First-principles data

compound  system  functional  remark  Cu 2p3/2 core-level binding energy (CLBE, Fermi-level reference, aligned to one measured peak) [eV]  XPS chemical shift of Cu 2p3/2 from the substrate component [eV]
bare Cu(111)  surface Cu atom (bonded to H and 9 Cu; level with the adsorbate-free surface's top heavy atom; one of 2 alike) beside reacted AlH3(NMe3) (split into C3H11AlN (on Cu) and H (on Cu)), coverage 1.14 per nm²  RPBE ΔSCF on r2SCAN+rVV10 geometries  its lab check passed, but had no case like this; other products may be lower  932.73  -0.08